[dielectric-dependent range-separated hybrid r2SCAN] free-standing single layer of 1T-ZrS₂ with one adsorbed oxygen atom (remark: the same atoms are lower as another defect; no stable state was found at the charge between them; such values missed their lab check): transition level above valence band (0/-2) = 2.40 eV, transition level below conduction band (0/-2) = 0.46 eV, transition level relative to the vacuum level (0/-2) = -5.10 eV
[one-shot HSE06 on r2SCAN+rVV10 orbitals and geometries] freestanding Hf₀.₅Zr₀.₅O₂ membrane with (112) faces and 8 cation layers, derived from the tetragonal P42/nmc polymorph, indexed on a 3.6 × 3.6 × 5.2 Å cell, Hf and Zr in alternate planes, at +1.5% biaxial strain, bare (remark: not checked against measurements): energy of the equally strained crystal that it was cut from relative to the bulk monoclinic (P21/c) phase without strain = 138.9 meV per cation